{"compound": "beta-trisilicon tetranitride", "system": "Pb substituting for Si, neutral, 1e20 defects/cm³, averaged over directions", "method": "HSE06 (partly with r2SCAN force constants) + T-matrix and Boltzmann transport", "remark": "the same calculation in r2SCAN missed its lab check; this method makes the pure crystal's conductivity far too high", "lattice thermal conductivity at 200 K [W/(m K)]": 64.0, "lattice thermal conductivity at 400 K [W/(m K)]": 46.6, "lattice thermal conductivity at 600 K [W/(m K)]": 36.5}